DFT results

## CoNi3Si8 (space group Cmmm)
WC results
V/N: 13 Å^3/atom